Formula, Symmetry, Case, Theory, Remark, Result
the gas-phase reaction cyclo[CH2CH2CH2CH2CHCH] → cyclo[CH2CH2CH2CHCHCH] + H, -, -, ωB97M-V//PBE0-D3(BJ), not checked against measurements, enthalpy of reaction at 298 K 348.7 kJ mol⁻¹
bixbyite indium oxide, Ia-3, "Ni on the In site, charge +1, on the In site with 6 O at 2.18 Å, atom: O with 1 Ni at 1.94 Å and 3 In at 2.21 to 2.27 Å, 1.9 Å from the defect", HSE06 ΔSCF on r2SCAN geometries, such values missed their lab check, O 1s binding energy shift with respect to the pristine bulk 0.37 eV
S2O3²⁻ binding to [Ru(H2O)6]³⁺ in water to give [Ru(S2O3)(H2O)5]⁺ with release of H2O, -, "ligand, in any protonation state: thiosulfate", ωB97M-V/SMD//B3LYP-D4 with 12 explicit outer waters, this method missed its lab check; the method's mean absolute error on like measurements is 1.8 log units, log10 of the association constant at 25 °C 10.5; standard reaction free energy ΔG° at 25 °C -60.2 kJ mol⁻¹
non-crystalline Ga2O3, -, "Ga atom (bonded to 4 O; 3.98 Å from the defect) at interstitial H (charge -1; as H on metal; nearest metals Ga at 1.6 Å, Ga at 2.2 Å, Ga at 2.5 Å, Ga at 2.6 Å and Ga at 3.2 Å)", HSE06 on r2SCAN geometries, such values missed their lab check; a learned potential made the glass; usually not the lowest form at this charge; includes a lasting rearrangement of the glass, ⁷¹Ga NMR quadrupolar coupling parameter C_Q 26.9 MHz
amorphous Al2O3 with 7.2 OH per nm², -, "reaction OH* + OctSH → C8H17S* + H2O (OctSH = 1-octanethiol), 2.22 nm² cell", rev-vdW-DF2//r2SCAN+rVV10, r2SCAN+rVV10 missed its lab check on barriers; a lower path may exist; one patch of a glass that a learned potential made; the slab has a lower form, activation barrier from the adsorbed state 1.08 eV; saddle-point energy relative to the isolated reactants -0.08 eV
"the aqueous conversion of [Ba(HPO4)(H2O)8] (capped square antiprismatic, singlet, ligand bound by 1 phosphoryl O, protonated at phosphoryl O) to [Ba(HPO4)(H2O)7] (dodecahedral, singlet, ligand bound by 1 phosphoryl O, protonated at phosphoryl O)", -, "balanced by liquid water; ligand, in any protonation state: phosphate", ωB97M-V/SMD//B3LYP-D4 with no outer waters, not checked against measurements, ΔG⦵ at 25 °C -9.0 kJ mol⁻¹
monoclinic hafnium oxide, P21/c, "complex of Nb on the Hf site and the H interstitial, charge +1, C1 symmetry, local vibrational mode: the highest of 2, mainly a stretch of O-H", r2SCAN meta-GGA, the neighbours' giving way would lower it by roughly 2%, anharmonic fundamental frequency in the independent-mode approximation 3236 cm⁻¹; anharmonic first-overtone frequency 6242 cm⁻¹; anharmonic fundamental wavenumber with deuterium substituted for hydrogen 2398 cm⁻¹; anharmonic isotopic frequency ratio ν_H/νD 1.350; percentage change in wavenumber from harmonic to anharmonic -6.2 %
amorphous In-Ga-Zn-O (In:Ga:Zn = 2:1:1), -, "O atom (bonded to 1 In, 1 Ga and 2 Zn; 3.16 Å from the defect) at an O vacancy holding one H (charge -1; as H on metal; the missing O was bonded to 1 In and 2 Ga; nearest metals Ga at 1.9 Å, In at 2.0 Å, Ga at 2.7 Å, Zn at 3.1 Å and Zn at 3.3 Å)", LAK on r2SCAN geometries, "such values missed their lab check; a learned potential made the glass; it may ionize in a larger cell; metals trap two of the electrons, and in HSE06 such forms are almost never as stable as charge +1", ¹⁷O C_Q 1.92 MHz
"InGaZnO4 (amorphous, quench rate = 270 K/ps)", -, "O atom (bonded to 2 In and 1 Ga; 2.20 Å from the defect) at interstitial H (charge +1; as a hydroxyl; nearest metals Ga at 2.6 Å, Zn at 2.7 Å, In at 2.7 Å, In at 3.0 Å and In at 3.0 Å)", r2SCAN meta-GGA, such values missed their lab check; a learned potential made the glass; includes a lasting rearrangement of the glass, ¹⁷O C_Q 4.71 MHz; EFG tensor asymmetry 0.45
unsupported (101) nanosheet comprising 7 cationic layers of orthorhombic Pca21-ZrO2, -, "polar axis along c, clean surfaces", one-shot HSE06 on r2SCAN+rVV10 orbitals and geometries, this method missed its lab check; it may have no barrier to the lower form; only metastable; the k-mesh can miss a band edge, bulk-referenced IP on the positive side of the polarization 6.81 eV; ionization energy from the bulk VBM at the negative polar surface 8.24 eV
"ZrO2 (polar orthorhombic, No. 29) doped with La and Ta on 6.25% and 6.25% of the cation sites respectively", -, "(001) layer strained biaxially by 0%, random alloy modelled by a single Zr28La2Ta2O64 SQS, no domain walls, long axis as 1 and polarization direction as 3, fluorite taken as the nonpolar reference", DFT (PBEsol), not checked against measurements, "d33,eff of a clamped film along the film normal -5.11 pm/V"
Mo(110) with Au in a quarter of its top layer, -, -, DFT (PBEsol), the added element's arrangement is assumed, work function 4.83 eV